Calculated properties

compound; system; theory; remark; solute segregation energy from its most stable site in bulk Ru to the most favourable segregation site (negative for exothermic segregation) [eV]
Ag at a (10-13)[1-210] STGB in hcp Ru; solute coverage of 1.5 nm⁻²; r²SCAN; this method missed its lab check; -0.74